Sr on Hf's site next to Sr on Hf's site in HfZrO4 [Pc] (polar orthorhombic phase, Hf and Zr in alternate (001) planes, charge -1, spin 1/2, about C1 symmetry, nucleus: Sr with 8 O at 2.22 to 2.70 Å, part of the defect, 2.28 Å from the atom with the most spin) was studied in HSE (remark: this charge is never the stable one; the isotropic part lacks core polarization), where its principal ⁸⁷Sr hyperfine value (smallest in size) equals -13.9 MHz, its principal ⁸⁷Sr hyperfine value (middle in size) equals -14.0 MHz and its principal ⁸⁷Sr hyperfine value (largest in size) equals -38.2 MHz.

A strontium-for-hafnium substitution paired with a tungsten-for-hafnium substitution in m-hafnium dioxide (charge -2, spin 1, about C1 symmetry, nucleus: Sr with 7 O at 2.27 to 2.47 Å, part of the defect, 3.34 Å from the atom with the most spin) was studied in HSE (remark: the isotropic part lacks core polarization), where its principal ⁸⁷Sr hyperfine value (smallest in size) equals -0.70 MHz, its principal ⁸⁷Sr hyperfine value (middle in size) equals -0.77 MHz and its principal ⁸⁷Sr hyperfine value (largest in size) equals -1.14 MHz.